Calculated properties

t-BaTiO3, 180° domain wall, (110) wall plane, -2.5% epitaxial strain, polar axis along the film normal / r2SCAN (remark: the same calculation in r2SCAN+rVV10 missed its lab check) / wall width 2ξ of a tanh profile 3.0 Å